DFT-HSE06 predicts that Ca2MoO5 in I4mm (remark: doubtful) has a direction-averaged hole mass m$_h$ (harmonic mean) of 2.457 m_0.